{"formula": "zinc-blende GaP", "sg": "F-43m", "case": "Fe on Ga's site", "xc": "DFT (r2SCAN)", "Bader charge of the Fe atom (defect charge 0) [e]": 0.94, "Bader charge of the Fe atom (defect charge -1) [e]": 0.79, "Bader charge of the Fe atom (defect charge -2) [e]": 0.55}
{"formula": "AlSb", "sg": "F-43m", "case": "interstitial Fe", "xc": "r2SCAN+rVV10", "Bader charge of the Fe atom (defect charge +1) [e]": 0.26, "Bader charge of the Fe atom (defect charge 0) [e]": -0.09, "Bader charge of the Fe atom (defect charge -1) [e]": -0.44}
{"formula": "rutile MgF₂", "sg": "P4₂/mnm, #136", "case": "Fe_Mg center", "xc": "DFT (r2SCAN)", "remark": "this charge state isn't settled", "Bader charge of the Fe atom (defect charge +2) [e]": 2.22}
{"formula": "zinc-blende BP", "sg": "F4̄3m, #216", "case": "Feᵢ center", "xc": "DFT (r2SCAN)", "Bader charge of the Fe atom (defect charge +1) [e]": 0.56, "Bader charge of the Fe atom (defect charge 0) [e]": 0.41}
{"formula": "MgO", "sg": "Fm3̄m, #225", "case": "Fe_Mg center", "xc": "DFT (r2SCAN)", "remark": "this charge state isn't settled", "Bader charge of the Fe atom (defect charge +2) [e]": 1.90}
{"formula": "(101̄4) FeCl₂", "case": "top Fe atom (originally bonded to 5 Cl) carrying 2 acac (the surface has 2 Cl fewer), 1.50 nm^2 surface supercell", "xc": "r2SCAN+rVV10", "Bader charge of the Fe atom [e]": 1.45, "total Bader charge of the ligands [e]": -1.36, "outward displacement of the Fe atom [Å]": 0.43, "length of the Fe atom's shortest bond to the surface [Å]": 2.46, "number of the Fe atom's remaining bonds to the surface": 3}